Simulation summary

compound	space group	system	theory	remark	result	experiment
rhombohedral Hf₂Zr₂C₃As	R3̄m, rhombohedral	-	PET-MAD-S 1.6 (machine-learned potential)	-	formation energy from the elements -1.1 eV/atom	-
MgGeO3	C2/m	-1% biaxial strain in the (001) plane	DFT (PBEsol)	doubtful	harmonic mean of the directional hole effective masses 2.815 m₀	-
tetragonal La₂FeAlO₆	P4/mmm, tetragonal	-	CHGNet 0.3.0 (machine-learned potential)	-	incompressibility 164 GPa	-
tetragonal ScInAl₂N₄	I4̄, tetragonal	-2% (001) biaxial strain	DFT (LDA)	-	strain-induced change in total energy 5.970 meV/atom; ⟨σ∥⟩ (tension positive) -4.051 GPa	-
hexagonal SiC	P6̄m2, hexagonal	under uniaxial strain of +2% in the [11̄00] direction, other dimensions fixed	GFN1-xTB (tight binding)	doubtful	me* 0.85 m₀	unstrained SiC (α, P63mc): electron mass = 0.6 m_e (averaged effective mass)
PbCdSeTe	R3m	+1.6% uniaxial strain along [0001]	PET-OMat-S (machine-learned potential)	without LO-TO splitting	highest optical phonon frequency at Γ 127 cm-1	-
MoSe₂	-	2D form, uniaxially strained in-plane by +1.2%, normal to a shortest lattice vector	DFT (PBEsol)	-	E_vac − E_CBM 3.8 eV	-
rhombohedral K₂SBr₃I₃	R3m, rhombohedral	-	DFT (PBEsol)	-	calculated E_gap 0.5 eV	-
hexagonal BP	P6̄m2, hexagonal	-	rev-vdW-DF2	-	Voigt–Reuss–Hill shear modulus 46.97 GPa; modulus of elasticity (Hill average) 115.4 GPa; elastic stiffness constant C11 405.7 GPa; elastic stiffness constant C12 110.4 GPa; elastic stiffness constant C13 -1.14 GPa	BP (F-43m): shear modulus = 136 GPa, Young's modulus = 324 GPa
tetragonal FeCoB₂	I4̄m2, tetragonal	-	AM05	-	density of states N(E) averaged over approximately EF ± 0.2 eV 0.532 states/eV per atom; spin polarization P close to the Fermi level -49.99 %; largest local spin magnetic moment μ_spin 1.581 Bohr magnetons	-
orthorhombic Cu₂AlGaO₄	Imm2, orthorhombic	+0.5% (001) biaxial strain	DFT (r2SCAN)	-	average volume per atom 11 Å^3/atom	-
tetragonal YScN₂	P4̄m2, tetragonal	-	MACE-MPA-0+D3(BJ) (machine-learned potential)	-	elastic stiffness constant C44 45.23 GPa	-
monoclinic HfZrGe₂O₈	Cm, monoclinic	-	PBEsol0	-	calculated E_gap 5.8 eV	-
VPBr	-	sheet, -1% biaxial strain in its plane	MACE-MPA-0 (machine-learned potential)	-	strain-induced change in total energy 1.458 meV/atom; mean normal membrane stress (tension positive) -0.744 N/m	-
monoclinic CaZrO₃	Cm, monoclinic	-2.4% biaxial strain parallel to (010), zero out-of-plane strain	DFT (r2SCAN)	-	⟨σ∥⟩ (tension positive) -8.135 GPa	-
HfZrSe₄	-	2D form, uniaxially strained by -3% along a shortest lattice vector	DFT (LDA)	doubtful: the gap is so narrow that the bands may be crossed or inverted	calculated lowest direct bandgap 0.017 eV	-